First-principles data

Calculations on a single adsorbed Co atom on Co(0001) surface-alloyed with Mg to 25% of the top layer with transition-state theory on RPBE (remark: not checked against measurements; the added element's arrangement is assumed) yield a jump rate per path along the easiest diffusion direction at 25 °C of 1.2e-05 s⁻¹, a jump rate per path along the easiest diffusion direction at 100 °C of 0.042 s⁻¹, a jump rate per path along the easiest diffusion direction at 250 °C of 480 s⁻¹ and a jump rate per path along the easiest diffusion direction at 400 °C of 85000 s⁻¹.
With transition-state theory on RPBE with r2SCAN+rVV10's prefactor, we obtain for a single Cu adatom on Ru(0001) with W in a quarter of its top layer (remark: not checked against measurements; the added element's arrangement is assumed) a jump rate per path along the easiest diffusion direction at 25 °C of 1.4e+10 s⁻¹ and a jump rate per path along the easiest diffusion direction at 100 °C of 3.7e+10 s⁻¹.
Calculations on a single adsorbed Cu atom on Cu(100) surface-alloyed with Ag to 25% of the top layer with transition-state theory on RPBE with r2SCAN+rVV10's prefactor (remark: not checked against measurements; the added element's arrangement is assumed) yield a jump rate per path along the easiest diffusion direction at 25 °C of 5800 s⁻¹, a jump rate per path along the easiest diffusion direction at 100 °C of 360000 s⁻¹, a jump rate per path along the easiest diffusion direction at 250 °C of 4.1e+07 s⁻¹ and a jump rate per path along the easiest diffusion direction at 400 °C of 5.6e+08 s⁻¹.
With transition-state theory on RPBE with r2SCAN+rVV10's prefactor, we obtain for a single Cu adatom on W(100) (remark: the same calculation in r2SCAN+rVV10 missed its lab check on barriers) a jump rate per path along the easiest diffusion direction at 25 °C of 10000 s⁻¹, a jump rate per path along the easiest diffusion direction at 100 °C of 520000 s⁻¹, a jump rate per path along the easiest diffusion direction at 250 °C of 4.8e+07 s⁻¹ and a jump rate per path along the easiest diffusion direction at 400 °C of 5.8e+08 s⁻¹.
Calculations on a single Ru adatom on Mo(110) with Pd in a quarter of its top layer with transition-state theory on RPBE with r2SCAN+rVV10's prefactor (remark: not checked against measurements; the added element's arrangement is assumed) yield a jump rate per path along the easiest diffusion direction at 25 °C of 5.3e-09 s⁻¹, a jump rate per path along the easiest diffusion direction at 100 °C of 7.2e-05 s⁻¹, a jump rate per path along the easiest diffusion direction at 250 °C of 3.7 s⁻¹ and a jump rate per path along the easiest diffusion direction at 400 °C of 1500 s⁻¹.